Calculated properties

We ran r2SCAN+rVV10 on monoclinic RhGa3P2 in Cm and found that its net magnetic moment is 0.00 μB/atom. We ran r2SCAN+rVV10 on tetragonal Cu5Sn2Ta2Te10 in P-4 and found that its net magnetic moment is 0.00 μB/atom. When monoclinic Ta2NbO8 in C2 is calculated with DFT-r2SCAN, the net magnetic moment is 0.00 μB/atom. When monoclinic Nd2Zr3N3 in C2/m is calculated with DFT-r2SCAN (remark: 4f moments left out), the net magnetic moment is 0.00 μB/atom. We ran DFT-r2SCAN on orthorhombic TiMn2GeC in Cmcm and found that its net magnetic moment is 1.08 μB/atom. We ran DFT-r2SCAN on tetragonal MnHf3N3 in P4/nmm and found that its net magnetic moment is 0.00 μB/atom. When trigonal DyYbHf in P312 is calculated with DFT-r2SCAN (remark: 4f moments left out; the magnetic order is undecided), the net magnetic moment is 0.00 μB/atom. We ran DFT-r2SCAN on triclinic BaCo2SnN2 in P-1 (remark: the magnetic order is undecided) and found that its net magnetic moment is 0.53 μB/atom. We ran DFT-r2SCAN on orthorhombic Er2CrFe2Ge5 in Ibam (remark: 4f moments left out) and found that its net magnetic moment is 0.00 μB/atom. When CsTiS2 in I-4m2 is calculated with DFT-HSE06 (remark: the magnetic order is undecided), the net magnetic moment is 0.25 μB/atom. When CaMgFeTe3 in Pm is calculated with DFT-r2SCAN, the net magnetic moment is 0.00 μB/atom. We ran r2SCAN+rVV10 on orthorhombic CSb7 in Fmmm and found that its net magnetic moment is 0.00 μB/atom. When monoclinic Cu2CrO5 in C2/c is calculated with r2SCAN+U, the net magnetic moment is 0.00 μB/atom. We ran DFT-r2SCAN on orthorhombic Ti3MoN5 in Cmc21 and found that its net magnetic moment is 0.00 μB/atom. When rhombohedral YbYI5 in R3m is calculated with r2SCAN+rVV10, the net magnetic moment is 0.00 μB/atom. When tetragonal Cu6ZnSn in P4/mmm is calculated with DFT-r2SCAN, the net magnetic moment is 0.00 μB/atom. When BaRu2O5 in P63mc is calculated with DFT-r2SCAN, the net magnetic moment is 0.00 μB/atom. We ran r2SCAN+rVV10 on Cr2IrSe5 in Cm (remark: the magnetic order is undecided) and found that its net magnetic moment is 0.00 μB/atom. We ran DFT-r2SCAN on Ti2TaCN2 in P-3m1 and found that its net magnetic moment is 0.00 μB/atom. We ran DFT-r2SCAN on rhombohedral Mg3N2 in R-3m and found that its net magnetic moment is 0.00 μB/atom. When monoclinic MnAuSi2 in C2/m is calculated with DFT-r2SCAN, the net magnetic moment is 0.00 μB/atom. When monoclinic CeVO4 in P2/c is calculated with DFT-r2SCAN, the net magnetic moment is 0.17 μB/atom. When monoclinic Cu15O12(AsO4)2 in C2/m is calculated with DFT-r2SCAN (remark: the magnetic order is undecided), the net magnetic moment is 0.02 μB/atom. When orthorhombic NaNbO3 in Cmcm is calculated with DFT-r2SCAN, the net magnetic moment is 0.00 μB/atom. When Ba2Y2S5 in P21/m is calculated with DFT-r2SCAN, the net magnetic moment is 0.00 μB/atom. We ran DFT-r2SCAN on cubic HfO2 in Fm-3m and found that its net magnetic moment is 0.00 μB/atom. We ran DFT-r2SCAN on cubic PdTe2 in Pa-3 and found that its net magnetic moment is 0.00 μB/atom. We ran DFT-r2SCAN on monoclinic Fe3IrCd in P2/m and found that its net magnetic moment is 1.81 μB/atom. When eta-TiNi3 is calculated with DFT-r2SCAN, the net magnetic moment is 0.00 μB/atom. We ran r2SCAN+rVV10 on trigonal YAgTa2Te6 in P3 (remark: the magnetic order is undecided) and found that its net magnetic moment is 0.00 μB/atom. We ran DFT-r2SCAN on tetragonal ZnScO2 in P-4m2 and found that its net magnetic moment is 0.00 μB/atom. We ran r2SCAN+U on Gd3TiO6 in P21/c (remark: the magnetic order is undecided) and found that its net magnetic moment is 0.60 μB/atom.